Computed values

crystal & space group & method & electronic DOS in a window of about ±0.2 eV centered on the Fermi energy [states/eV per atom] & G$_{VRH}$ [GPa] & Young's modulus (Voigt–Reuss–Hill average) [GPa] & stiffness matrix element C11 [GPa] & stiffness matrix element C12 [GPa] & stiffness matrix element C13 [GPa] \\
\hline
Ba2Cd3Ge & R-3m & DFT-PBEsol & 0.660 & 20.89 & 53.69 & 70.69 & 28.08 & 28.84 \\